Simulation summary

intermetallic Hf2VRh (110) (P4/mmm), thickness t = 6.8 Å by r²SCAN -> DOS near E_F (about ±0.2 eV) 1.426 states/eV per atom